Relaxed structures from a DFT study of In on B's site at the As core of the 90° Shockley partial in BAs (F-43m)

They can include metastable forms and reference structures, such as a clean host or a free molecule. Learned potentials proposed many of the starting structures, and made any amorphous part.

The defect in the dipole's cell (As288B287In), relaxed in r2SCAN:
576
Lattice="16.5858 -16.6472 0.0114 18.557 16.6472 -0.0169 0 0 13.5337" pbc="T T T"
As 17.33 -14.206 0.022
B 19.242 -13.497 0.023
As 13.284 -11.444 0.015
As 19.152 -11.428 0.016
B 15.236 -10.742 0.018
B 21.071 -10.708 0.013
As 9.279 -8.678 0.015
As 15.197 -8.661 0.014
As 21.037 -8.656 0.01
B 17.154 -7.974 0.015
As 17.166 -5.897 0.017
As 22.985 -5.917 0.012
B 7.256 -5.169 0.009
B 13.259 -5.178 0.008
B 19.126 -5.211 0.017
As 30.659 -3.23 -0.001
As 7.19 -3.077 0.002
As 13.333 -3.092 0.009
As 19.155 -3.129 0.049
B 21.104 -2.451 0.047
B 3.219 -2.427 0.023
B 15.344 -2.418 0.012
As 15.57 -0.343 0.023
B 0.991 0.355 0.032
B 17.556 0.35 0.006
B 23.441 0.376 -0.002
As 17.789 2.423 0.009
As 23.723 2.425 0.014
As 29.998 2.374 0.015
As 6.492 2.487 0.006
As 12.063 2.548 0.024
B 25.813 3.015 0.037
B 19.777 3.122 0.006
B 31.938 3.126 0.009
B 14 3.174 0.009
As 25.845 5.136 0.013
As 14.077 5.224 0.009
As 19.886 5.198 0.006
B 27.837 5.845 0.003
B 16.019 5.902 0.005
B 21.866 5.888 0.008
As 10.255 7.97 -0.004
As 16.054 7.962 0.006
As 21.902 7.97 0.005
B 12.194 8.633 0.016
B 17.994 8.661 0.002
B 23.873 8.658 0.008
As 12.19 10.672 0.034
As 17.98 10.731 0.001
As 23.859 10.754 0.001
B 14.112 11.369 -0.002
B 19.916 11.436 0
As 19.843 13.511 0
B 15.955 14.177 -0.007
B 24.957 -5.315 0.066
As 2.993 -0.338 0.064
B 6.744 0.393 0.077
B 26.993 -2.601 0.164
As 25.112 -3.302 0.295
B 11.603 0.566 0.297
As 27.231 -0.598 0.411
B 9.95 0.562 0.991
As 9.327 2.538 1.525
B 10.278 -5.125 1.648
As 10.3 -3.007 1.589
As 29.512 -0.56 1.552
B 7.364 5.961 1.644
As 14.411 -14.215 1.71
B 16.337 -13.501 1.713
As 16.237 -11.43 1.708
As 22.041 -11.402 1.694
B 12.255 -10.784 1.706
B 18.173 -10.733 1.707
As 12.233 -8.673 1.699
As 18.135 -8.663 1.704
As 23.934 -8.657 1.683
B 8.289 -7.962 1.707
B 14.207 -7.973 1.707
B 20.077 -7.967 1.703
B 25.888 -8.038 1.715
As 25.894 -6.024 1.736
As 14.221 -5.879 1.708
As 20.089 -5.902 1.704
As 8.289 -5.837 1.696
B 16.201 -5.198 1.71
B 22.041 -5.224 1.704
As 22.109 -3.158 1.705
As 4.247 -3.101 1.716
As 16.263 -3.117 1.722
B 29.753 -2.581 1.717
B 6.201 -2.364 1.728
B 12.38 -2.357 1.683
B 18.234 -2.427 1.727
As 18.466 -0.354 1.7
As 24.245 -0.402 1.693
B 20.471 0.346 1.675
B 33.243 0.347 1.686
B 14.692 0.362 1.726
As 14.898 2.438 1.703
As 20.731 2.42 1.696
As 3.642 2.453 1.707
B 28.872 2.981 1.702
B 16.859 3.125 1.702
B 22.757 3.116 1.711
B 5.519 3.192 1.688
B 11.178 3.301 1.684
As 28.826 5.119 1.693
As 16.963 5.197 1.697
As 22.847 5.194 1.705
As 11.206 5.303 1.693
B 24.855 5.84 1.715
B 13.143 5.931 1.698
B 18.924 5.894 1.696
As 13.163 7.966 1.706
As 18.965 7.97 1.695
As 24.876 7.96 1.7
B 15.093 8.653 1.698
B 20.922 8.67 1.694
As 15.08 10.707 1.699
As 20.911 10.751 1.693
B 16.999 11.418 1.693
B 22.864 11.459 1.694
As 16.931 13.485 1.688
B 18.838 14.202 1.69
As 18.626 16.292 1.698
B 27.821 -5.334 1.766
As 27.868 -3.304 1.835
B 24.073 -2.497 1.806
As 12.727 -0.287 1.767
B 3.967 0.376 1.768
As 26.738 2.314 1.772
As 6.035 -0.266 1.867
B 26.203 0.282 1.934
As 9.844 -0.24 3.026
B 8.35 3.272 3.248
B 9.4 -2.3 3.289
As 32.294 -0.384 3.346
B 23.303 0.314 3.35
B 30.252 0.311 3.317
As 8.332 5.293 3.315
As 17.335 -14.204 3.404
B 19.244 -13.492 3.407
As 13.282 -11.449 3.396
As 19.153 -11.427 3.398
B 15.237 -10.745 3.397
B 21.073 -10.723 3.392
As 9.277 -8.681 3.396
As 15.201 -8.663 3.396
As 21.038 -8.668 3.392
B 11.247 -7.954 3.386
B 17.159 -7.972 3.395
B 22.971 -7.986 3.38
As 17.175 -5.896 3.396
As 22.974 -5.947 3.392
As 11.252 -5.836 3.369
B 24.918 -5.326 3.402
B 13.246 -5.162 3.4
B 19.137 -5.205 3.395
B 7.308 -5.108 3.396
As 30.675 -3.212 3.42
As 13.295 -3.066 3.412
As 19.211 -3.132 3.394
As 7.296 -2.972 3.391
B 3.203 -2.431 3.399
B 15.318 -2.409 3.413
B 21.18 -2.447 3.389
As 21.349 -0.369 3.373
As 2.976 -0.34 3.415
As 15.545 -0.336 3.444
B 1.002 0.358 3.391
B 11.788 0.391 3.442
B 17.556 0.355 3.415
As 17.79 2.427 3.396
As 23.708 2.377 3.412
As 29.97 2.384 3.375
As 12.026 2.475 3.371
As 6.469 2.554 3.394
B 13.974 3.138 3.391
B 19.78 3.121 3.389
B 31.929 3.118 3.377
As 25.84 5.132 3.43
As 14.064 5.203 3.388
As 19.889 5.201 3.387
B 27.837 5.839 3.393
B 16.011 5.889 3.388
B 21.87 5.898 3.39
B 10.256 5.951 3.383
As 10.262 7.969 3.4
As 16.05 7.952 3.387
As 21.909 7.985 3.386
B 12.203 8.626 3.406
B 17.99 8.656 3.386
B 23.888 8.679 3.387
As 12.204 10.657 3.429
As 17.978 10.727 3.383
As 23.886 10.789 3.382
B 14.115 11.378 3.401
B 19.911 11.433 3.382
As 19.837 13.505 3.378
B 15.965 14.181 3.384
As 24.933 -3.301 3.451
B 26.84 -2.599 3.515
B 25.811 3.012 3.471
B 6.925 0.56 3.693
As 26.523 -0.594 3.806
B 8.569 0.554 4.402
As 24.23 -0.557 4.932
As 9.189 2.517 4.927
As 10.284 -3.007 5.04
B 33.232 0.348 5.047
B 7.372 5.95 5.031
As 14.397 -14.217 5.088
B 16.33 -13.507 5.094
As 16.233 -11.433 5.091
As 22.039 -11.392 5.092
B 12.281 -10.75 5.087
B 18.17 -10.737 5.09
As 12.25 -8.655 5.078
As 18.132 -8.666 5.088
As 23.939 -8.658 5.067
B 8.287 -7.965 5.088
B 14.219 -7.962 5.085
B 20.073 -7.974 5.084
B 25.879 -7.999 5.091
As 25.881 -5.968 5.101
As 14.233 -5.875 5.084
As 20.084 -5.913 5.085
As 8.287 -5.843 5.084
B 27.817 -5.312 5.125
B 16.213 -5.196 5.086
B 22.03 -5.243 5.08
B 10.27 -5.126 5.066
As 22.079 -3.191 5.082
As 4.227 -3.119 5.084
As 16.294 -3.119 5.088
B 24.023 -2.573 5.085
B 29.68 -2.508 5.088
B 6.159 -2.368 5.082
B 12.324 -2.35 5.121
B 18.284 -2.427 5.085
As 18.49 -0.352 5.094
As 29.494 -0.412 5.052
B 20.473 0.349 5.075
B 3.848 0.372 5.12
B 14.572 0.371 5.147
As 14.88 2.438 5.092
As 20.726 2.422 5.082
As 3.638 2.46 5.088
B 16.851 3.123 5.083
B 22.743 3.109 5.079
B 28.955 3.088 5.092
B 5.523 3.212 5.091
B 11.13 3.164 5.06
As 11.181 5.218 5.064
As 16.959 5.197 5.081
As 22.842 5.194 5.08
As 28.878 5.176 5.08
B 13.124 5.891 5.082
B 18.921 5.892 5.078
B 24.842 5.865 5.095
As 13.156 7.939 5.09
As 18.963 7.968 5.077
As 24.869 7.971 5.082
B 15.091 8.632 5.08
B 20.918 8.671 5.075
As 15.086 10.686 5.079
As 20.905 10.748 5.073
B 17.002 11.416 5.076
B 22.857 11.448 5.073
As 16.947 13.489 5.072
B 18.853 14.203 5.073
As 18.64 16.293 5.061
As 27.817 -3.279 5.161
As 5.8 -0.287 5.173
As 12.491 -0.262 5.242
As 26.987 2.351 5.157
B 27.541 0.309 5.312
As 8.675 -0.268 6.406
As 11.267 -5.856 6.749
B 9.133 -2.329 6.665
As 21.431 -0.376 6.734
As 32.367 -0.376 6.747
B 23.488 0.32 6.701
B 30.423 0.306 6.714
As 23.747 2.392 6.737
B 8.347 3.252 6.66
As 8.324 5.277 6.717
B 10.255 5.929 6.748
As 17.331 -14.204 6.789
B 19.242 -13.496 6.79
As 13.287 -11.442 6.782
As 19.154 -11.425 6.783
B 15.239 -10.739 6.784
B 21.071 -10.706 6.778
As 9.28 -8.676 6.781
As 15.201 -8.657 6.78
As 21.041 -8.652 6.776
B 11.253 -7.963 6.767
B 17.16 -7.968 6.78
B 22.979 -7.968 6.761
As 17.175 -5.892 6.779
As 22.989 -5.919 6.771
B 24.937 -5.265 6.786
B 7.256 -5.168 6.776
B 13.258 -5.177 6.774
B 19.138 -5.204 6.776
As 24.969 -3.205 6.764
As 30.672 -3.229 6.753
As 7.189 -3.077 6.769
As 13.328 -3.09 6.772
As 19.213 -3.129 6.776
B 3.221 -2.427 6.791
B 15.335 -2.416 6.77
B 21.19 -2.448 6.771
As 2.994 -0.337 6.832
As 15.568 -0.342 6.789
B 0.993 0.356 6.799
B 6.743 0.392 6.844
B 17.555 0.354 6.771
As 17.786 2.426 6.773
As 30 2.377 6.78
As 6.492 2.485 6.773
As 12.063 2.546 6.793
B 25.821 3.027 6.79
B 19.772 3.124 6.768
B 31.94 3.128 6.775
B 13.999 3.174 6.778
As 25.846 5.143 6.775
As 14.077 5.222 6.778
As 19.884 5.201 6.769
B 27.839 5.849 6.768
B 16.019 5.901 6.774
B 21.861 5.902 6.762
As 10.262 7.954 6.754
As 16.056 7.961 6.774
As 21.899 7.979 6.765
B 12.198 8.627 6.78
B 17.995 8.661 6.77
B 23.872 8.662 6.773
As 12.195 10.666 6.795
As 17.982 10.731 6.769
As 23.859 10.756 6.768
B 14.116 11.368 6.76
B 19.917 11.437 6.768
As 19.846 13.512 6.769
B 15.964 14.179 6.754
B 26.919 -2.585 6.869
B 11.603 0.565 7.066
As 27.23 -0.588 7.152
B 9.95 0.561 7.76
As 29.506 -0.561 8.308
As 9.327 2.537 8.294
As 23.934 -8.656 8.445
B 25.888 -8.037 8.448
B 10.279 -5.124 8.415
As 10.3 -3.007 8.356
B 29.743 -2.586 8.446
B 24.073 -2.482 8.414
B 12.381 -2.356 8.449
B 18.238 -2.426 8.445
As 24.257 -0.387 8.447
B 20.488 0.348 8.439
B 33.239 0.347 8.449
As 20.735 2.425 8.449
B 22.753 3.139 8.421
As 22.844 5.207 8.442
B 7.364 5.962 8.41
As 14.41 -14.215 8.476
B 16.336 -13.501 8.48
As 16.237 -11.43 8.474
As 22.041 -11.401 8.46
B 12.256 -10.782 8.472
B 18.173 -10.733 8.473
As 12.234 -8.672 8.465
As 18.135 -8.662 8.47
B 8.29 -7.959 8.474
B 14.208 -7.972 8.472
B 20.078 -7.965 8.468
As 25.893 -6.021 8.451
As 14.222 -5.878 8.472
As 20.091 -5.901 8.467
As 8.29 -5.835 8.462
B 27.817 -5.332 8.515
B 16.202 -5.197 8.469
B 22.043 -5.22 8.462
As 27.855 -3.301 8.536
As 22.111 -3.154 8.465
As 4.247 -3.101 8.484
As 16.265 -3.116 8.464
B 6.201 -2.364 8.496
As 18.476 -0.352 8.457
As 12.727 -0.287 8.535
B 3.967 0.376 8.535
B 14.692 0.363 8.493
As 26.741 2.331 8.524
As 14.898 2.438 8.471
As 3.642 2.453 8.474
B 28.873 2.986 8.466
B 16.86 3.126 8.469
B 5.518 3.192 8.454
B 11.178 3.3 8.453
As 28.828 5.123 8.459
As 16.963 5.197 8.465
As 11.206 5.302 8.461
B 24.855 5.847 8.475
B 13.143 5.93 8.466
B 18.924 5.895 8.463
As 13.163 7.966 8.473
As 18.965 7.97 8.462
As 24.876 7.963 8.465
B 15.093 8.654 8.465
B 20.922 8.67 8.46
As 15.08 10.708 8.464
As 20.911 10.751 8.461
B 16.999 11.418 8.459
B 22.865 11.459 8.462
As 16.93 13.485 8.453
B 18.837 14.201 8.457
As 18.623 16.291 8.463
As 6.035 -0.266 8.635
B 26.224 0.303 8.666
As 9.845 -0.239 9.795
As 25.053 -3.368 9.939
B 8.35 3.275 10.016
B 22.969 -7.981 10.144
As 11.254 -5.835 10.135
B 24.938 -5.361 10.123
As 19.16 -3.128 10.122
B 21.105 -2.443 10.114
B 9.402 -2.3 10.057
As 21.368 -0.361 10.144
As 32.29 -0.386 10.108
B 30.251 0.307 10.083
B 23.309 0.409 10.063
As 23.679 2.448 10.118
As 29.964 2.381 10.141
As 12.026 2.477 10.14
B 31.924 3.115 10.143
As 8.331 5.297 10.081
B 21.873 5.892 10.148
B 10.252 5.963 10.146
As 23.887 10.788 10.15
As 19.834 13.504 10.147
B 15.95 14.179 10.144
As 17.334 -14.205 10.171
B 19.243 -13.493 10.173
As 13.279 -11.451 10.162
As 19.151 -11.429 10.165
B 15.234 -10.748 10.164
B 21.072 -10.725 10.158
As 9.278 -8.68 10.163
As 15.198 -8.666 10.161
As 21.035 -8.671 10.157
B 11.248 -7.953 10.152
B 17.155 -7.976 10.161
As 17.169 -5.899 10.158
As 22.972 -5.94 10.151
B 13.248 -5.162 10.165
B 19.128 -5.209 10.155
B 7.308 -5.108 10.164
As 30.655 -3.213 10.174
As 13.301 -3.066 10.174
As 7.298 -2.972 10.159
B 26.89 -2.592 10.227
B 3.201 -2.432 10.167
B 15.328 -2.41 10.17
As 2.975 -0.34 10.182
As 15.55 -0.337 10.207
B 0.999 0.357 10.157
B 11.788 0.392 10.21
B 17.561 0.352 10.176
As 17.795 2.425 10.159
As 6.469 2.556 10.161
B 25.801 3.022 10.221
B 13.975 3.139 10.159
B 19.786 3.121 10.15
As 25.841 5.138 10.192
As 14.064 5.204 10.157
As 19.891 5.2 10.152
B 27.837 5.842 10.159
B 16.012 5.889 10.156
As 10.255 7.986 10.155
As 16.049 7.953 10.155
As 21.911 7.981 10.15
B 12.198 8.633 10.169
B 17.99 8.656 10.154
B 23.889 8.678 10.154
As 12.196 10.664 10.188
As 17.976 10.727 10.151
B 14.109 11.38 10.163
B 19.91 11.43 10.15
As 26.63 -0.575 10.495
B 6.925 0.561 10.46
B 8.569 0.555 11.168
As 24.439 -0.05 11.674
As 9.189 2.519 11.694
As 12.249 -8.657 11.845
As 23.937 -8.651 11.833
B 21.978 -5.304 11.848
B 10.272 -5.126 11.833
As 21.752 -3.292 11.847
As 10.288 -3.007 11.807
B 6.159 -2.368 11.848
As 29.514 -0.416 11.83
B 33.228 0.344 11.814
B 20.474 0.351 11.839
As 20.727 2.424 11.848
B 16.856 3.121 11.849
B 22.741 3.117 11.844
B 11.128 3.172 11.827
As 11.177 5.229 11.831
As 16.962 5.195 11.848
As 22.841 5.196 11.849
As 28.875 5.173 11.847
B 13.121 5.896 11.849
B 18.925 5.89 11.845
B 7.372 5.955 11.798
As 18.964 7.966 11.844
B 15.087 8.636 11.846
B 20.921 8.663 11.844
As 15.079 10.69 11.846
As 20.906 10.743 11.841
B 16.997 11.416 11.842
B 22.857 11.446 11.84
As 16.933 13.488 11.838
B 18.844 14.201 11.839
As 18.637 16.292 11.827
As 14.392 -14.221 11.855
B 16.324 -13.512 11.861
As 16.227 -11.442 11.858
As 22.039 -11.39 11.858
B 12.278 -10.752 11.854
B 18.161 -10.749 11.857
As 18.116 -8.686 11.855
B 8.287 -7.966 11.856
B 14.217 -7.964 11.852
B 20.049 -8.006 11.851
B 25.876 -7.986 11.856
As 20.047 -5.963 11.852
As 25.88 -5.952 11.866
As 14.231 -5.877 11.85
As 8.289 -5.844 11.851
B 27.817 -5.307 11.891
B 16.212 -5.198 11.853
As 27.807 -3.276 11.927
As 4.226 -3.12 11.851
As 16.289 -3.12 11.854
B 29.675 -2.512 11.857
B 12.332 -2.35 11.887
B 18.273 -2.427 11.851
In 23.978 -2.418 11.892
As 18.491 -0.353 11.858
As 5.799 -0.286 11.939
B 3.847 0.372 11.887
B 14.575 0.369 11.912
As 26.975 2.338 11.923
As 14.883 2.437 11.858
As 3.638 2.46 11.855
B 28.946 3.084 11.861
B 5.522 3.213 11.858
B 24.843 5.861 11.863
As 13.15 7.945 11.856
As 24.871 7.968 11.85
As 12.495 -0.262 12.009
B 27.573 0.298 12.078
As 8.675 -0.268 13.172
B 9.134 -2.329 13.431
B 8.347 3.255 13.427
B 11.253 -7.965 13.534
B 22.977 -7.966 13.53
As 11.267 -5.857 13.517
As 21.413 -0.376 13.504
As 32.371 -0.378 13.519
B 30.434 0.304 13.492
As 8.323 5.281 13.484
B 10.252 5.941 13.519
